Li2SnI6 in P-31m was studied in r²SCAN+rVV10 shifted to the HSE06 gap, where its calculated optical absorption onset relative to Eg equals 0.16 eV, its absorption threshold for vertical transitions at α = 10 μm⁻¹ equals 2.35 eV, its direct optical absorption coefficient α at λ = 589 nm equals 5.6 per μm and its theoretical maximum power conversion efficiency of a 0.5 μm thick solar cell from direct absorption equals 27.0 %.
Ba2AuP in R3m was studied in r²SCAN+rVV10 shifted to the HSE06 gap, where its calculated optical absorption onset relative to Eg equals 0.11 eV, its absorption threshold for vertical transitions at α = 10 μm⁻¹ equals 1.57 eV, its direct optical absorption coefficient α at λ = 589 nm equals 21 per μm and its theoretical maximum power conversion efficiency of a 0.5 μm thick solar cell from direct absorption equals 29.8 %.